Computed values

With r2SCAN, we obtain for the (102) face of permingeatite (Cu3SbSe4) (slab: large) a r2SCAN-calculated adsorption energy E_ads for OH of 0.50 eV, a r2SCAN-calculated adsorption energy E_ads for OOH of 4.10 eV and a ΔEad(OH) − ΔEad(OOH) from DFT with r²SCAN of -3.6 eV. With r2SCAN+rVV10, we obtain for the (10-13) surface of Ge3Te2Se (space group P-3m1) (remark: perhaps lowered by a distortion) a surface formation energy of 0.35 J/m^2. With r2SCAN, we obtain for Lu2Se4Sr (space group Pnma, no. 62) a formation enthalpy of -2.20 eV per atom. Calculations on the (101) face of KMo2O8Pr (space group I-4, no. 82) with r2SCAN yield a surface formation energy of 0.69 J/m^2. With DD-r2SCANH with spin-orbit coupling, we obtain for Ga4O7Sr (space group C2/c, no. 15) a calculated band-gap energy of 6.06 eV. With r2SCAN, we obtain for Si3Y4Zn (space group Pmm2, no. 25) a formation enthalpy of -0.78 eV per atom. Calculations on CeNiSb2 (space group P4/nmm, no. 129) with r2SCAN+rVV10 yield a net spin moment of 0.00 μB per atom. Calculations on ThFeIr2 (space group P4/mmm) with r2SCAN yield a formation enthalpy of -0.40 eV per atom. With r2SCAN, we obtain for Fe3Rh4Si (space group R-3m, no. 166) a maximum on-site magnetic moment of 3.32 Bohr magnetons, a saturation magnetization of 1.37 T, an absolute value of the spin polarization at EF of 64 % and an energy change from FM to the most stable non-FM ordering of 20 meV per magnetic atom. With r2SCAN, we obtain for a neutral Se monovacancy (VSe) in AgAlSe4Si (space group I-4, no. 82) a change in total cell magnetization due to one vacancy of 0.00 Bohr magnetons. With HSE06, we obtain for Bi3LaTe6 (space group P2_1/m, no. 11) a volume per atom of 36.2 Å³ per atom. With r2SCAN+rVV10, we obtain for S5Ta (space group Cmcm, no. 63) an interlayer sliding barrier of 5.00 meV Å⁻² and an interlayer sliding barrier (at the harder gap if there are two) of 5.00 meV Å⁻². Calculations on BiCdRbTe3 (space group Cmcm, no. 63) with r2SCAN+rVV10 yield a formation enthalpy of -0.66 eV per atom. Calculations on AgCuS4SnZn (space group I-4, no. 82) with the study of doping limits (r2SCAN+rVV10, against HSE06's band edges) yield an n-type dopability limit below the conduction-band minimum (CBM) of 0.36 eV and a p-type doping limit above the VBM of 0.41 eV. Calculations on Dy4GeSe3 (space group I4/mmm, no. 139) with r2SCAN (remark: 4f moments left out) yield a net spin moment of 0.00 μB per atom. Calculations on the (101) face of Be4Nb (space group I4/mmm, no. 139) with r2SCAN yield a workfunction of 4.78 eV.